Cu₂ZrP₂ (#164), +3% [0001] uniaxial strain
functional: PET-OMat-S (machine-learned potential)
softest optical mode frequency at q = 0 (negative if unstable): 105.5 cm⁻¹

LaCuSeTe (#166)
functional: r²SCAN
softest optical mode frequency at q = 0 (negative if unstable): 27.52 cm⁻¹

Pt₆AuMn (#225)
functional: HISS
remark: not the ground state; doubtful
softest optical mode frequency at q = 0 (negative if unstable): 85.36 cm⁻¹

ThO₂ (#225), at a pressure of 6 GPa
functional: GGA-PBEsol
softest optical mode frequency at q = 0 (negative if unstable): 305.9 cm⁻¹
direction-averaged lattice contribution to the thermal conductivity at 300 K: 25.97 W/(m·K)
κ_l,avg (300 K, no isotope scattering): 26.00 W/(m·K)
lab value: ThO2 (Fm-3m) at ambient pressure: thermal conductivity = 13 W/(m K) (300 K)

C2Ge7Si3 (P3m1)
functional: PET-OMat-S (machine-learned potential)
softest optical mode frequency at q = 0 (negative if unstable): 43.65 cm⁻¹

NbFe₂In (#225)
functional: GGA-PBEsol
softest optical mode frequency at q = 0 (negative if unstable): 190.9 cm⁻¹

Ir5Pt (Cmmm), -1% biaxial strain in the (001) plane
functional: HSE
softest optical mode frequency at q = 0 (negative if unstable): 116.1 cm⁻¹

SnPbGe₂Si₈ (#1), (010)-plane biaxial strain: +1.2%
functional: GGA-PBEsol
softest optical mode frequency at q = 0 (negative if unstable): 56.09 cm⁻¹

ordered KTa₀.₅Nb₀.₅O₃ (#44)
functional: r²SCAN
softest optical mode frequency at q = 0 (negative if unstable): -30.56 cm⁻¹
average ε_∞: 4.934
directionally averaged long-wavelength refractive index: 2.221
lab value: KTa0.5Nb0.5O3 (alloy): refractive index = 2.275 (film, at 488 nm)

TiNi₆In (#123)
functional: PET-OMat-S (machine-learned potential)
softest optical mode frequency at q = 0 (negative if unstable): 114.7 cm⁻¹

ordered K₃CuI₀.₅Br₁.₅ (#5), cell parameters taken from K₆Au₂IBr₃
functional: HSE
softest optical mode frequency at q = 0 (negative if unstable): 44.24 cm⁻¹

In₄NPAs₂ (#160), +2% uniaxial deformation along [1-100], cell otherwise fixed
functional: SevenNet-0 (machine-learned potential)
softest optical mode frequency at q = 0 (negative if unstable): 26.99 cm⁻¹